Calculated properties

Mg$_8$PdAg$_2$ [C2/m, monoclinic]
functional: r2SCAN
reflectance (450 nm): 77 %
reflectance (550 nm): 78 %
reflectance (633 nm): 76 %
reflectance (650 nm): 74 %

Hf$_5$Ni$_2$Pt [Ibam, orthorhombic]
functional: r2SCAN
reflectance (450 nm): 48 %
reflectance (550 nm): 53 %
reflectance (633 nm): 58 %
reflectance (650 nm): 58 %

Y$_2$CTe [P6$_3$/mmc, hexagonal]
functional: r2SCAN
reflectance (450 nm): 26 %
reflectance (550 nm): 40 %
reflectance (633 nm): 37 %
reflectance (650 nm): 36 %

CaMg2In [F-43m]
functional: r2SCAN
reflectance (450 nm): 70 %
reflectance (550 nm): 70 %
reflectance (633 nm): 67 %
reflectance (650 nm): 67 %

Sc6As2P3Te [C2/m]
functional: r2SCAN
reflectance (450 nm): 38 %
reflectance (550 nm): 40 %
reflectance (633 nm): 39 %
reflectance (650 nm): 39 %

Ba$_2$Mg$_3$AgSn$_4$ [P$\bar{4}$m2, tetragonal]
functional: r2SCAN
reflectance (450 nm): 53 %
reflectance (550 nm): 46 %
reflectance (633 nm): 40 %
reflectance (650 nm): 40 %

TaNiIr [P6$_3$/mmc, hexagonal]
functional: r2SCAN
reflectance (450 nm): 54 %
reflectance (550 nm): 44 %
reflectance (633 nm): 48 %
reflectance (650 nm): 49 %

Ti$_3$IrAl$_2$N [Fd$\bar{3}$m, cubic]
functional: r2SCAN
reflectance (450 nm): 45 %
reflectance (550 nm): 49 %
reflectance (633 nm): 55 %
reflectance (650 nm): 56 %

BiScS2 [C2/c]
functional: r²SCAN+rVV10
reflectance (450 nm): 30 %
reflectance (550 nm): 42 %
reflectance (633 nm): 35 %
reflectance (650 nm): 33 %

AgMo6Se6 [C2/m]
functional: r²SCAN+rVV10
reflectance (450 nm): 45 %
reflectance (550 nm): 43 %
reflectance (633 nm): 41 %
reflectance (650 nm): 40 %

La$_4$BiPTe$_2$ [P2/m, monoclinic]
functional: r²SCAN+rVV10
reflectance (450 nm): 32 %
reflectance (550 nm): 29 %
reflectance (633 nm): 27 %
reflectance (650 nm): 26 %

Y$_2$Mn$_2$C$_3$ [C2/m, monoclinic]
functional: r2SCAN
reflectance (450 nm): 42 %
reflectance (550 nm): 41 %
reflectance (633 nm): 48 %
reflectance (650 nm): 48 %

Zr2VRh [P4/mmm]
functional: r2SCAN
reflectance (450 nm): 47 %
reflectance (550 nm): 53 %
reflectance (633 nm): 58 %
reflectance (650 nm): 59 %

Mg3Pd2Sn [P4/mmm]
functional: r2SCAN
reflectance (450 nm): 69 %
reflectance (550 nm): 78 %
reflectance (633 nm): 81 %
reflectance (650 nm): 80 %

V$_6$IrAl [Pm$\bar{3}$, cubic]
functional: r2SCAN
reflectance (450 nm): 62 %
reflectance (550 nm): 63 %
reflectance (633 nm): 63 %
reflectance (650 nm): 64 %

C18H16BrS8 [P-1]
functional: r²SCAN+rVV10
reflectance (450 nm): 18 %
reflectance (550 nm): 17 %
reflectance (633 nm): 15 %
reflectance (650 nm): 16 %

CaY$_4$Pd$_{15}$ [P4/mmm, tetragonal]
functional: r2SCAN
reflectance (450 nm): 56 %
reflectance (550 nm): 49 %
reflectance (633 nm): 41 %
reflectance (650 nm): 41 %

AlGe [Cm]
functional: r2SCAN
reflectance (450 nm): 57 %
reflectance (550 nm): 55 %
reflectance (633 nm): 55 %
reflectance (650 nm): 54 %

TiTaNi$_6$ [P$\bar{6}$m2, hexagonal]
functional: r2SCAN
reflectance (450 nm): 64 %
reflectance (550 nm): 64 %
reflectance (633 nm): 61 %
reflectance (650 nm): 60 %

Ba3Mg2Zn4 [C2/m]
functional: r2SCAN
reflectance (450 nm): 54 %
reflectance (550 nm): 61 %
reflectance (633 nm): 67 %
reflectance (650 nm): 68 %

Mg$_2$Zn$_{15}$Ga$_2$ [R$\bar{3}$m, rhombohedral]
functional: r2SCAN
reflectance (450 nm): 81 %
reflectance (550 nm): 80 %
reflectance (633 nm): 78 %
reflectance (650 nm): 78 %

Cu$_4$Si [Imma, orthorhombic]
functional: r2SCAN
reflectance (450 nm): 48 %
reflectance (550 nm): 58 %
reflectance (633 nm): 61 %
reflectance (650 nm): 62 %

La$_2$Mg$_3$Ni$_2$Zn [Cm, monoclinic]
functional: r2SCAN
reflectance (450 nm): 60 %
reflectance (550 nm): 61 %
reflectance (633 nm): 60 %
reflectance (650 nm): 59 %

Ni$_3$Cu [Pmmm, orthorhombic]
functional: r2SCAN
reflectance (450 nm): 64 %
reflectance (550 nm): 64 %
reflectance (633 nm): 69 %
reflectance (650 nm): 71 %

Sr$_2$NiCuGe$_4$ [Amm2, orthorhombic]
functional: r2SCAN
reflectance (450 nm): 43 %
reflectance (550 nm): 39 %
reflectance (633 nm): 46 %
reflectance (650 nm): 45 %

Ti6Ir2In [C2/m]
functional: r2SCAN
reflectance (450 nm): 52 %
reflectance (550 nm): 56 %
reflectance (633 nm): 57 %
reflectance (650 nm): 57 %

La2AgAu3Ge4 [P-4m2]
functional: r2SCAN
reflectance (450 nm): 53 %
reflectance (550 nm): 54 %
reflectance (633 nm): 53 %
reflectance (650 nm): 53 %

Ba$_2$AgAu$_3$Sb$_4$ [P$\bar{4}$m2, tetragonal]
functional: r²SCAN+rVV10
reflectance (450 nm): 49 %
reflectance (550 nm): 45 %
reflectance (633 nm): 43 %
reflectance (650 nm): 43 %

LaYPdAg [Amm2, orthorhombic]
functional: r2SCAN
reflectance (450 nm): 43 %
reflectance (550 nm): 48 %
reflectance (633 nm): 48 %
reflectance (650 nm): 48 %

Sc$_2$RhGe [P2$_1$/m, monoclinic]
functional: r2SCAN
reflectance (450 nm): 45 %
reflectance (550 nm): 49 %
reflectance (633 nm): 52 %
reflectance (650 nm): 53 %

Mg2Ag3Al [Cmmm]
functional: r2SCAN
reflectance (450 nm): 76 %
reflectance (550 nm): 67 %
reflectance (633 nm): 63 %
reflectance (650 nm): 62 %

Mg$_2$Pd$_5$Pt$_5$ [C2/m, monoclinic]
functional: r2SCAN
reflectance (450 nm): 63 %
reflectance (550 nm): 68 %
reflectance (633 nm): 69 %
reflectance (650 nm): 70 %